HfSnSi₂O₈ [I-4m2], on the lattice of HfGeSi2O8 by DFT (PBE) -> hole mass (harmonic mean over directions) 2.072 m_e
MgHg2ZnSe4 [Pmm2] by DFT (PBE) (remark: doubtful: the gap is so narrow that the bands may be inverted) -> hole mass (harmonic mean over directions) 0.104 m_e
ordered Sn₀.₅Ge₀.₅S [P2₁/m] by rev-vdW-DF2 -> hole mass (harmonic mean over directions) 0.460 m_e
Sn3Pb3SeS2Te3 [Cm] by GLLB-SC -> hole mass (harmonic mean over directions) 0.134 m_e
Sr4GeBr4 [P-43m] by DFT (r2SCAN) -> hole mass (harmonic mean over directions) 0.500 m_e
LaOH [Fddd], at 9 GPa by optB88-vdW -> hole mass (harmonic mean over directions) 1.076 m_e
CsRbBi₂F₈ [P2/m], +1% biaxial strain in the (010) plane by DFT (PBEsol) (remark: doubtful) -> hole mass (harmonic mean over directions) 2.130 m_e
BaSrHf₂O₆ [I-42m] by PBE+U (remark: doubtful) -> hole mass (harmonic mean over directions) 2.286 m_e